Computed values

According to DFT (r2SCAN), monoclinic Ca5Ir2 (space group #15) has a Ca-3d N(E_F) per eV per Ca atom of 0.24 and an Ir-5d N(E_F) per eV per Ir atom of 0.21.

At the DFT (r2SCAN) level, CaNiSn3 (space group Cmmm) shows an imaginary part of the interband dielectric function at 3 eV of 14 and an imaginary part of the interband dielectric function at 5 eV of 7.1.

According to DFT (r2SCAN), monoclinic Sr2CdPtO6 (space group #14) has an electronic DOS at the Fermi energy of 0.47 per eV per atom.

According to r2SCAN+rVV10, rhombohedral K4U3ZrSe8 (space group #166) has an average volume per atom of 28.8 Å³ per atom.

According to r2SCAN+rVV10, monoclinic CH8N3O3P (space group #4) has a C46 of 4.8 GPa.

According to r2SCAN+U, trigonal Tl3Mg2VF9 (space group #164) has an average volume per atom of 13.9 Å³ per atom.

According to r2SCAN+U+rVV10, Rb3Cu2MnBr8 (space group P-3m1) has a zz component of the Cu electric-field-gradient tensor in its principal axis system of -5.28 ×10²¹ V/m², an EFG asymmetry (Cu) of 0.00, an absolute value of the nuclear quadrupole coupling constant of copper of 28.1 MHz, a frequency of the uppermost Cu NQR line of 14.1 MHz, a zz component of the Mn electric-field-gradient tensor in its principal axis system of -0.68 ×10²¹ V/m² and an EFG asymmetry (Mn) of 0.00.

At the DFT (r2SCAN) level, Sr5Mg4Ga4 (space group I4/m) shows a mean net atomic charge of Sr from Bader analysis of 1.17 e, a mean net atomic charge of Mg from Bader analysis of 1.13 e and a mean net atomic charge of Ga from Bader analysis of -2.55 e.

At the r2SCAN+rVV10 level, orthorhombic Ba2CeCdSe5 (space group #36) shows a Cd–Se nearest-neighbor distance of 2.56 Å, a Ce–Se nearest-neighbor distance of 2.78 Å and a Ba–Se nearest-neighbor distance of 3.21 Å.

At the DFT (r2SCAN) level, HoErAg2Se4 (space group Cmm2) shows an effective mass of electrons of 0.46 m₀.

According to r2SCAN+rVV10 shifted to the HSE06 gap, trigonal Ba2Bi2Se5 (space group #164) has a zero-frequency electronic refractive index of 3.09, a high-frequency relative permittivity of 9.54, a 589 nm refractive index of 3.87, a static electronic birefringence of 0.240, an optical anisotropy Δn (589 nm) of 0.662 and a direct absorption onset at α = 1 μm⁻¹ of 1.71 eV.

At the DFT (r2SCAN) level, Mg3Ag2Ga (space group P4/mmm) shows an average volume per atom of 18.2 Å³ per atom.